Calculated properties

Crystal	Symmetry	Method	net magnetization [μB per atom]
Sc2Cr4Ga3N3	C2/c	r2SCAN	0.00